Calculated properties

Calculations on La2Ni in Pnma (no spin) with r2SCAN yield a volume of 26.9 Å³/atom.

Calculations on the (10-10) face of La<sub>2</sub>Pd<sub>17</sub> in R-3m, No. 166 with r2SCAN yield a surface formation energy of 1.51 J m⁻².

With r2SCAN+rVV10, we obtain for Ag<sub>3</sub>ZrNbS<sub>5</sub> in P3m1, No. 156 a crystal density of 5.65 g/cm³, a decomposition energy ΔE<sub>d</sub> (compound minus competing phases) of 187 meV per atom, a cohesive energy of 4.53 eV/atom and a density of states at the Fermi level of 0.30 per eV per atom.

Calculations on Bi3NbO5 in Pc with r2SCAN+rVV10 yield a volume of 17.0 Å³/atom.